DFT results

In2TlBr2Cl (space group I4/mmm)
functional: r2SCAN+rVV10 shifted to the HSE06 gap
refractive index n (λ → ∞): 2.37
electronic dielectric constant: 5.63
refractive index at a wavelength of 589 nm: 2.63
long-wavelength birefringence: 0.041
Δn at 589 nm: 0.079
absorption threshold for vertical transitions at α = 1 μm⁻¹: 1.71 eV

C11H12ClNO3 (space group P-1)
functional: r2SCAN+rVV10 shifted to the HSE06 gap
refractive index n (λ → ∞): 1.75
electronic dielectric constant: 3.07
refractive index at a wavelength of 589 nm: 1.80
long-wavelength birefringence: 0.293
Δn at 589 nm: 0.362
Abbe coefficient: 17

alpha-BiSeO3Cl
functional: r2SCAN shifted to the HSE06 gap + SOC
refractive index n (λ → ∞): 2.07
electronic dielectric constant: 4.29
refractive index at a wavelength of 589 nm: 2.14
long-wavelength birefringence: 0.110
Δn at 589 nm: 0.123
Abbe coefficient: 20

Mn3Fr2Cl8 (space group C2/m)
functional: r2SCAN+U+rVV10 shifted to the HSE06 gap
refractive index n (λ → ∞): 1.70
electronic dielectric constant: 2.88
refractive index at a wavelength of 589 nm: 1.72
long-wavelength birefringence: 0.010
Δn at 589 nm: 0.010
Abbe coefficient: 42

NiPt(NH3)4(C2O4)2·4H2O (space group I222)
functional: r2SCAN+U+rVV10 shifted to the HSE06 gap
refractive index n (λ → ∞): 1.60
electronic dielectric constant: 2.56
refractive index at a wavelength of 589 nm: 1.62
long-wavelength birefringence: 0.176
Δn at 589 nm: 0.189
Abbe coefficient: 48

Bi3SbS6 (space group Cmc21)
functional: r2SCAN shifted to the HSE06 gap + SOC
refractive index n (λ → ∞): 3.61
electronic dielectric constant: 13.1
refractive index at a wavelength of 589 nm: 4.47
long-wavelength birefringence: 0.332
Δn at 589 nm: 0.257
absorption threshold for vertical transitions at α = 1 μm⁻¹: 1.34 eV

Li2Mg3Cl8 (space group C2/m)
functional: r2SCAN shifted to the HSE06 gap
refractive index n (λ → ∞): 1.69
electronic dielectric constant: 2.85
refractive index at a wavelength of 589 nm: 1.71
long-wavelength birefringence: 0.008
Δn at 589 nm: 0.009
Abbe coefficient: 51

PuAg2Br6 (space group P2_1/c)
functional: r2SCAN+rVV10 shifted to the HSE06 gap
refractive index n (λ → ∞): 2.45
electronic dielectric constant: 6.01
refractive index at a wavelength of 589 nm: 2.02
long-wavelength birefringence: 0.479
Δn at 589 nm: 0.241
absorption threshold for vertical transitions at α = 1 μm⁻¹: 1.06 eV

CsIF8 (space group P4/nmm)
functional: r2SCAN shifted to the HSE06 gap
refractive index n (λ → ∞): 1.51
electronic dielectric constant: 2.29
refractive index at a wavelength of 589 nm: 1.53
long-wavelength birefringence: 0.035
Δn at 589 nm: 0.038
Abbe coefficient: 49

C16H20Br6N6O2Re (space group P-1)
functional: r2SCAN+rVV10 shifted to the HSE06 gap
refractive index n (λ → ∞): 1.87
electronic dielectric constant: 3.48
refractive index at a wavelength of 589 nm: 1.93
long-wavelength birefringence: 0.240
Δn at 589 nm: 0.270
Abbe coefficient: 17

MgAg3F6 (space group P2_1/c)
functional: r2SCAN shifted to the HSE06 gap
refractive index n (λ → ∞): 1.99
electronic dielectric constant: 3.96
refractive index at a wavelength of 589 nm: 1.69
long-wavelength birefringence: 0.425
Δn at 589 nm: 0.116
absorption threshold for vertical transitions at α = 1 μm⁻¹: 1.66 eV

KPCl6 (space group F-43m)
functional: r2SCAN+rVV10 shifted to the HSE06 gap
refractive index n (λ → ∞): 1.76
electronic dielectric constant: 3.08
refractive index at a wavelength of 589 nm: 1.79
absorption threshold for vertical transitions at α = 1 μm⁻¹: 3.39 eV
calculated optical absorption onset relative to E_g: 0.98 eV
absorption threshold for vertical transitions at α = 10 μm⁻¹: 4.28 eV